BiSbSeTe2, sheet / DFT-PBE / E_vac − E_CBM: 4.50 eV